Formula, Space group, Functional, Remark, Result
SrCo4InO7, "Cmc21, No. 36", PBE+U, -, average volume per atom 13.3 Å^3/atom
AuCu5I6, "P3m1, No. 156", r²SCAN+D3(BJ), doubtful: it includes the strain energy of another functional's geometry, formation enthalpy -0.28 eV per atom